According to a mean-field microkinetic model on optB88-vdW//rev-vdW-DF2 (worse than guessing on published processes), thermal atomic layer deposition of NbSi2 from NbCl5, followed by Si2Cl6 and then H2, on the Si-terminated NbSi2(10-12) surface (doses: 10 Pa for 2 s then 100 Pa for 10 s then 100 Pa for 10 s, with 5 s purges) (remark: this model missed its lab check; some by-products' volatility is assumed; saturation is unsure, as dense layers rebuild the surface; etching; that may be false, as this functional puts deposition too far uphill) has a net areal density of Nb atoms added per cycle at 200 °C of -2.1 atoms/nm² and a net areal density of Si atoms added per cycle at 200 °C of -4.3 atoms/nm².